DFT results

Within PBEsol ΔSCF on r2SCAN+rVV10 geometries, a surface Al atom (bonded to H and 3 N; 1.9 Å below the adsorbate-free surface's top heavy atom) beside intact adsorbed SiH4 on AlN(0001) with 3/4 ML of F (1 ML = one per top-layer Al atom) (adsorbate coverage of 1.00 per nm²) (remark: its lab check passed, but had no case like this; the slab has an unscreened polarization field; the slab's own field lowers the top's lines by roughly 0.55 eV against the substrate's; its calibration, in a metal, may not carry over; a bond of the surface opens) is found to have an Al 2p3/2 BE (vs. E_vac of the adsorbate-free surface, one-point calibration to experiment) of 80.12 eV.
Within harmonic transition-state theory on RPBE//rev-vdW-DF2, the reaction Co(tmeda)Cl2* → Co(CH3N(CH2)CH2CH2N(CH3)CH3)Cl2* + H* on Co/Si-terminated CoSi(100) precovered with 14.1 Si per nm² (1.56 nm² cell, tmeda: tetramethylethylenediamine) (remark: the surface itself rearranges; an adsorbed state may be short-lived; may be too fast, as any rise to the separated fragments isn't counted) is found to have a log10(kf/s⁻¹) at 200 °C of 1.8, a log10(kf/s⁻¹) at 300 °C of 4.0 and a log10(kf/s⁻¹) at 400 °C of 5.5.
The band of the skeletal bend at W bonded to five F and three Ru (mixed with the Ru-F stretch of F bonded to Ru and W; the lower in wavenumber of 2 such; one mode per cell) at the reacting site before the step WF5* → WF4* + F* (earlier: WF6 dissociates at its bond to F) on bare Ru(0001) (1.0 nm² cell) was studied in r2SCAN+rVV10 (remark: not checked against measurements), where its IIR per cell (E ⊥ surface) equals 2.6 km/mol.
neutral aqueous hydrolysis of GeH2(SiH3)–SiH3 (a cluster mimicking SiGe) at the Ge–Si bond (+2 explicit H2O, pure H2O, direct, no adduct, not the lowest path found) was studied in ωB97M-V/C-PCM//B3LYP-D4 (remark: this method missed its lab check; ωB97M-V's barriers for Ge and SiGe are far above those from measured etch rates), where its Gibbs free energy barrier at 25 °C (largest rise from the reactants or any preceding minimum) equals 216.5 kJ mol⁻¹.
Cr on the Si site in zinc-blende SiGe [F-43m] (an ordered alloy, charge -1, spin 3/2, about C3v symmetry, nucleus: Si with 4 Ge at 2.40 to 2.41 Å, 3.91 Å from the atom with the most spin, mean of 6 alike) was studied in PBEsol on HSE06 geometries (remark: may be spin-contaminated; the isotropic part lacks core polarization), where its ²⁹Si Fermi contact term equals -6.99 MHz and its anisotropic HF interaction constant b for ²⁹Si (defined by A∥ = a + 2b) equals 0.16 MHz.
An ordered monolayer of the alcohol C10H5F17O (R-OH → RO* + H*, R = 1H,1H,2H,2H-perfluorodecyl, H* on a surface anion) on bare GaN(10-10) (2.03 molecules per nm², 1 per cell) was studied in BEEF-vdW on rev-vdW-DF2 geometries (remark: this kind of calculation missed its lab check; such changes were mostly too negative), where its vacuum level shift ΔE_vac on coating, excluding band bending equals 0.10 eV.
Within rev-vdW-DF2, W substituting for one Ti atom 0.6 Å beneath the Si/Ti-terminated (131) surface of C54 TiSi2 (unit cell with a < b < c) is found to have a closest tungsten–titanium contact distance of 3.11 Å.
Within r2SCAN+rVV10, a gain peak (mostly the N-H stretch of NH bonded to two Mo and N) in the infrared difference spectrum (after less before, reacting groups only, field normal to the surface, 20 cm-1 line width) of the step N2H4 → NHNH2* + H* (N2H4 dissociates at a bond to H) on adsorbate-free Mo(110) (1.1 nm² supercell) (remark: such values missed their lab check in r2SCAN+rVV10; the product may have lower forms) is found to have a harmonic vibrational frequency of 3404 cm⁻¹.